Calculated properties

DFT (r2SCAN) gives cubic cadmium hexafluorozirconate (CdZrF6) [#225] a density of 3.48 g/cm³, an energy above competing phases of 37 meV/atom and a cohesive energy of 4.94 eV/atom.

r2SCAN+rVV10 predicts that monoclinic Li2B2Se5 [#15] has a shear modulus of 33 GPa and a Young's modulus of 82 GPa.

GW (G0W0@HSE06) gives rhombohedral GaAlSb2 [#160] a theoretical band gap of 1.3 eV.

r2SCAN+U predicts that orthorhombic dipotassium ferrate (K2FeO4) [#62] (remark: the magnetic order is undecided) has a net moment of 0.0 μB per atom.